Calculated properties

| formula | space group | system | functional | remark | result |
|---|---|---|---|---|---|
| InB$_3$P$_3$As | Cm | +0.5% biaxial strain in the (001) plane | GFN1-xTB (tight binding) | - | DOS within ~0.2 eV of E$_F$ 0.032 states/eV per atom |
| ZnCu$_2$GeSTe$_3$ | Cm | +2.4% biaxial strain in the (001) plane, other dimensions held | r²SCAN | - | DOS within ~0.2 eV of E$_F$ 0.054 states/eV per atom; E$_{strained}$ − E$_{unstrained}$ 10.55 meV/atom; mean in-plane stress (negative in compression) 2.767 GPa |
| PtNi2In4 | R-3m | +3% uniaxial strain along [0001] | LDA (VWN) | - | DOS within ~0.2 eV of E$_F$ 0.523 states/eV per atom |
| CaTl2Po4 | I4/mmm | - | HSE06 | - | DOS within ~0.2 eV of E$_F$ 0.435 states/eV per atom |
| intermetallic Fe$_3$PtNi$_4$ | C2/m | -4.5% biaxial strain in the (010) plane | TM | - | DOS within ~0.2 eV of E$_F$ 0.677 states/eV per atom; spin polarization near E$_F$ -51.83 %; largest atomic spin magnetic moment 2.784 Bohr magnetons |
| PdO$_2$F | C222$_1$ | - | optB86b-vdW | - | DOS within ~0.2 eV of E$_F$ 0.486 states/eV per atom |
| intermetallic Al$_4$Ru$_5$ | I4/mmm | - | r²SCAN | doubtful | DOS within ~0.2 eV of E$_F$ 0.694 states/eV per atom |
| molybdenum chloride (MoCl$_3$) | Pm$\bar{3}$m | at 1 GPa | WC | - | DOS within ~0.2 eV of E$_F$ 1.192 states/eV per atom; mean carrier speed at the Fermi energy 3.911 10⁵ m/s |
| D019 Ir$_3$W | P6$_3$/mmc | +1.6% biaxial strain in the (11-20) plane | mBEEF | - | DOS within ~0.2 eV of E$_F$ 0.537 states/eV per atom |
| Sn$_4$Mg$_2$CN | P$\bar{3}$m1 | - | LDA | - | DOS within ~0.2 eV of E$_F$ 0.399 states/eV per atom |
| CuAgNi2Al2 | Amm2 | - | HISS | - | DOS within ~0.2 eV of E$_F$ 0.306 states/eV per atom |
| zirconium titanium tantalum nitride (ZrTiTa$_2$N$_4$) | Pmm2 | +2% biaxial strain in the (001) plane | GGA-PBEsol | - | DOS within ~0.2 eV of E$_F$ 0.354 states/eV per atom; E$_{strained}$ − E$_{unstrained}$ 16.35 meV/atom; mean in-plane stress (negative in compression) 12.37 GPa |
| Hf2Pt2Co2ZnGa | P-4m2 | at 6 GPa | LDA | - | DOS within ~0.2 eV of E$_F$ 0.590 states/eV per atom; largest atomic spin magnetic moment 0.000 Bohr magnetons |
| rutile CuF$_2$ | P4$_2$/mnm | - | MS-B86bl | - | DOS within ~0.2 eV of E$_F$ 1.022 states/eV per atom |
| strontium aluminum indium oxide (Sr$_6$AlInO$_2$) | Fm$\bar{3}$m | +0.75% biaxial strain in the (001) plane | GGA-PBEsol | - | DOS within ~0.2 eV of E$_F$ 0.969 states/eV per atom; E$_{strained}$ − E$_{unstrained}$ 0.262 meV/atom; mean in-plane stress (negative in compression) 0.301 GPa |
| ZrTe2 | P63mc | - | GAM | - | DOS within ~0.2 eV of E$_F$ 0.343 states/eV per atom |
| intermetallic CrRh$_3$ | Pm$\bar{3}$m | - | r²SCAN+SOC | - | DOS within ~0.2 eV of E$_F$ 0.986 states/eV per atom; largest atomic spin magnetic moment 2.876 Bohr magnetons; max. abs. orbital moment on a single atom 0.037 Bohr magnetons |
| Rh4NiCu5 | P3m1 | +1% biaxial strain in the (0001) plane | HSE06 | - | DOS within ~0.2 eV of E$_F$ 0.414 states/eV per atom; spin polarization near E$_F$ -10.09 %; largest atomic spin magnetic moment 1.200 Bohr magnetons |
| In6Rh2Pt | P-3m1 | - | HSE06 | - | DOS within ~0.2 eV of E$_F$ 0.394 states/eV per atom |
| intermetallic Sr$_2$IrPt$_3$Tl$_4$ | P$\bar{4}$m2 | - | HSE06 | - | DOS within ~0.2 eV of E$_F$ 0.367 states/eV per atom |
| intermetallic Cu$_8$Ga | I4/mmm | - | GGA-PBEsol | - | DOS within ~0.2 eV of E$_F$ 0.325 states/eV per atom |
| Ti6In2N | P-3m1 | at 3 GPa | vdW-DF-C09 | - | DOS within ~0.2 eV of E$_F$ 1.188 states/eV per atom |
| CuFe2Se4 | C2/m | - | GGA-PBEsol | - | DOS within ~0.2 eV of E$_F$ 0.612 states/eV per atom; spin polarization near E$_F$ 23.83 %; Voigt–Reuss–Hill shear modulus 26.11 GPa; isotropic Young's modulus in the Voigt–Reuss–Hill (VRH) scheme 71.47 GPa; largest atomic spin magnetic moment 0.831 Bohr magnetons; Voigt-Reuss-Hill Poisson ratio ν$_{VRH}$ 0.369 |
| Au5In2Bi2 | P-3m1 | - | GGA-PBEsol | - | DOS within ~0.2 eV of E$_F$ 0.425 states/eV per atom |